First-principles data

* layered hexagonal GaN doped with 16.7 cat% In, held flat, -3% biaxial strain relative to the wurtzite phase's (0001) plane, one Ga₄₀In₈N₄₈ SQS cell: r2SCAN+rVV10 Bader charge of Ga (average) 1.63 e, Bader charge of In (average) 1.60 e, Bader charge of N (average) -1.63 e
* interstitial O near the interface of amorphous ZrO2 on amorphous SiO2, 0.6 Å into the amorphous ZrO2 from interface 1, bonded to 2 O at charge +2, bonded to 2 Si + 1 Zr at charge -2: r2SCAN meta-GGA (remark: one site in one model; includes a wider rearrangement of the stack; the defect moves or rebonds away from this site; not converged with the cell's size; an unsure charge correction; its depth differs with its charge; the same calculation in HSE06 missed its lab check) effective U for charge state -1 -1.20 eV
* amorphous In-Zn mixed oxide with a molar In-to-Zn ratio of 1:3, In atom (bonded to 6 O; 3.70 Å from the defect) at an O vacancy holding one H (charge -1; as H on metal; the missing O was bonded to 3 In and 1 Zn; nearest metals Zn at 1.8 Å, In at 1.9 Å, Zn at 2.0 Å, In at 2.8 Å and In at 3.7 Å): r2SCAN meta-GGA (remark: not checked against measurements; a learned potential made the glass; it may ionize in a larger cell; metals trap two of the electrons, and in HSE06 such forms are almost never as stable as charge +1; includes a lasting rearrangement of the glass; without the cell's charged background, about 0.2 eV higher per unit of positive charge; with the core hole its sign may differ) ΔE_B(In 1s, initial state) with respect to the pristine-film In average 0.05 eV, In 1s binding energy shift in the initial-state approximation, relative to the same atom without the defect -0.09 eV
* monoclinic ZrO2 (P21/c), Se on O's site, on the O site with 3 Zr neighbours at a mean 2.09 Å, net spin 1 μB at charge +1 and 0 μB at charge 0: HISS (remark: it has rearranged away from the named sites; one charge is never the lowest (negative U); from an extrapolated curve; such barriers missed their lab check, and real ones can be far lower) classical electron capture barrier at charge +1 from the configuration coordinate diagram 0.87 eV
* hydroxylated wurtzite ZnO(0001) with a bridging OH density of 5.6 × 10¹⁴ cm⁻², surface O atom (bonded to 2 H and Zn; donating 3 H bonds to O; 0.5 Å above the adsorbate-free surface's top heavy atom) beside reacted H2O2 (split into HO2 (on Zn) and H (on O)), areal coverage of 0.92 per square nanometer: r2SCAN on r2SCAN+rVV10 geometries (remark: the slab has an unscreened polarization field; other products may be lower) Bader atomic charge q(O) in the electronic ground state -1.32 e, q_Bader(O) with the core hole (hole charge included) -0.85 e
* SiH(CH₃)₃/Pt(111): optB88-vdW//rev-vdW-DF2 (remark: the same calculation in rev-vdW-DF2 missed its lab check on binding energies) ΔG_ads (harmonic approximation, 200 °C, 10 Pa) 0.45 eV, ΔG_ads (harmonic approximation, 300 °C, 10 Pa) 0.67 eV, ΔG_ads (harmonic approximation, 400 °C, 10 Pa) 0.89 eV
* Ru (P63/mmc), ordered alloy with Mn on 1 of 16 Ru sites, neutral Ru15Mn cell of symmetry P-6m2, in tension along [0001], other stresses relaxed: r2SCAN meta-GGA true stress at 11.2% elongation 35.0 GPa, true stress at 12.5% elongation 34.6 GPa, true stress at 15% elongation 34.3 GPa, true stress at 17.5% elongation 32.6 GPa
* ferroelectric Pca2_1 Hf₀.₅Zr₀.₅O₂(001) film sandwiched between N-terminated TiN(111) electrodes under short-circuit conditions, 8 cation planes thick, ordered alloy, rock-salt TiN strained to fit the film, abrupt single-domain model, polarization counted from cubic fluorite, with 1/2 O added and 1/2 H added for each outermost cation at its top interface, at the bottom electrode: RPBE on r2SCAN+rVV10 geometries (remark: the same calculation in r2SCAN+rVV10 missed its lab check; an electrode reconstructed; includes any change in the interface's bonding) switching-induced shift of the electron injection barrier (P away from minus toward the electrode) -2.12 eV